DFT results

Y4AgIn (space group P4/mmm), Cu substituting for Ag, 1 in 4 by DFT-HSE06 -> substitutional energy 0.2 eV
Ag2 Au2 Mg3 (space group R-3m, #166), (10-11) surface, 11.7 Å thick film by r2SCAN+SOC (remark: doubtful: it includes the strain energy of another functional's geometry) -> γ_surf 1.1 J m⁻²